DFT results

Boltzmann equation in PET-MAD, on a structure that the potential relaxed and DFT didn't gives SrZn2As2 in P-3m1 (temperature: 300, grain: 50) a mean LTC in 50 nm grains at 300 K from Boltzmann transport calculations using a machine-learned force field of 2.6 W m-1 K-1.
Boltzmann equation in PET-MAD, on a structure that the potential relaxed and DFT didn't gives As2 Ga2 Si1 in No. 160 (temperature: 300, grain: 50) a mean LTC in 50 nm grains at 300 K from Boltzmann transport calculations using a machine-learned force field of 8.64 W m-1 K-1.